| Formula | Case | Functional | Ta–Br separation for the bond that undergoes scission in the reaction [Å] | Mayer bond order of the reaction's scissile Ta–Br bond | Al–C separation for the bond that undergoes scission in the reaction [Å] | Mayer bond order of the reaction's scissile Al–C bond | Ta–C distance (bond formed in the reaction) [Å] | Mayer bond order of the Ta–C bond formed in the reaction |
|---|---|---|---|---|---|---|---|---|
| gas-phase ligand-exchange intermediate (reactants Ta(CH<sub>3</sub>)<sub>2</sub>Br<sub>3</sub> + Al(CH<sub>3</sub>)<sub>3</sub>, products Ta(CH<sub>3</sub>)<sub>3</sub>Br<sub>2</sub> + Al(CH<sub>3</sub>)<sub>2</sub>Br) | singlet, with both the old and the new bonds | ωB97X-D3(BJ) | 2.77 | 0.53 | 2.14 | 0.52 | 2.39 | 0.68 |